Computed values

Crystal; Method; Interface energy [J/m²]
WC/AlGaAs2(001) metal-semiconductor junction; r2SCAN; 2.48
ScPd2Ga/GaN(000-1) metal-semiconductor junction; r2SCAN; 0.57
Mo/BeTe(001) metal-semiconductor junction; r2SCAN; 1.80
TiCu2Al/3C-SiC(110) metal-semiconductor junction; r2SCAN; 1.71